Simulation summary

Ti5MoPd4 intermetallic (No. 123) was studied in r²SCAN, where its formation energy equals -0.45 eV/atom.
the potassium calcium cobalt fluoride K2CaCoF6 (No. 10) was studied in r2SCAN+U, where its formation energy equals -3.19 eV/atom.
Within r2SCAN+rVV10, C22H14Cl2O (No. 7) is found to have a formation energy of -0.01 eV/atom.
Within r²SCAN, RuOsP4 (P2/m) is found to have a formation energy of -0.65 eV/atom.
C16H15ClN2OS (No. 2) was studied in r2SCAN+rVV10, where its formation energy equals -0.11 eV/atom.
the dysprosium bismuth oxide Dy3BiO7 (No. 63) was studied in r²SCAN, where its formation energy equals -3.01 eV/atom.
Within r²SCAN, AsN2S3Sc6 (No. 12) is found to have a formation energy of -1.95 eV/atom.
C28H18N6O10Zn2 (P-1) was studied in r2SCAN+rVV10, where its formation energy equals -0.30 eV/atom.
the terbium cobalt silicide TbCo2Si2 (No. 139) was studied in r²SCAN, where its formation energy equals -0.77 eV/atom.
Sc3NiGa3 intermetallic (No. 12) was studied in r²SCAN, where its formation energy equals -0.67 eV/atom.
C2H8I2N4S2 (No. 15) was studied in r2SCAN+rVV10, where its formation energy equals -0.25 eV/atom.
Ta4Mn3Ru intermetallic (No. 47) was studied in r²SCAN, where its formation energy equals -0.20 eV/atom.
Within r²SCAN, the sodium erbium thulium oxide Na3Er2TmO6 (No. 12) is found to have a formation energy of -3.13 eV/atom.
Pd3Au2Bi intermetallic (No. 164) was studied in r²SCAN, where its formation energy equals -0.17 eV/atom.
the yttrium zinc germanide Y2ZnGe2 (No. 127) was studied in r²SCAN, where its formation energy equals -0.79 eV/atom.
Within r²SCAN, Ba2Zn5In intermetallic (No. 63) is found to have a formation energy of -0.23 eV/atom.
Ag5Sn intermetallic (No. 12) was studied in r²SCAN, where its formation energy equals 0.02 eV/atom.
CuPuH2Cl8 (P-1) was studied in r2SCAN+rVV10, where its formation energy equals -1.27 eV/atom.
Within r²SCAN, BCaCo2P (No. 107) is found to have a formation energy of -0.60 eV/atom.
Within r²SCAN, Y2Pd2Pb intermetallic (No. 127) is found to have a formation energy of -0.90 eV/atom.
the americium tantalum oxide Am3TaO6 (No. 14) was studied in r²SCAN, where its formation energy equals -3.15 eV/atom.
Within r²SCAN, the neodymium cadmium germanide Nd2CdGe2 (No. 127) is found to have a formation energy of -0.82 eV/atom.
ZnGa3 intermetallic (No. 123) was studied in r²SCAN, where its formation energy equals 0.15 eV/atom.
Within r²SCAN, NbPd2Pt intermetallic (No. 139) is found to have a formation energy of -0.54 eV/atom.
the strontium niobium vanadium oxide Sr3Nb2VO9 (No. 164) was studied in r2SCAN+U, where its formation energy equals -3.20 eV/atom.
the nickel hafnium telluride NiHfTe (No. 63) was studied in r2SCAN+rVV10, where its formation energy equals -0.63 eV/atom.
SrMg10Pd2 intermetallic (No. 69) was studied in r²SCAN, where its formation energy equals -0.24 eV/atom.
FeNiIr2 (C2/m) was studied in r²SCAN, where its formation energy equals -0.08 eV/atom.
Within r2SCAN+U, the strontium yttrium cobalt oxide SrYCoO4 (No. 39) is found to have a formation energy of -2.72 eV/atom.
Within r²SCAN, the calcium uranium neptunium nitride Ca3UNp2N6 (No. 12) is found to have a formation energy of -1.55 eV/atom.
ScHfGa2 intermetallic (No. 123) was studied in r²SCAN, where its formation energy equals -0.54 eV/atom.
Cs2F5ORbZr (No. 107) was studied in r²SCAN, where its formation energy equals -3.36 eV/atom.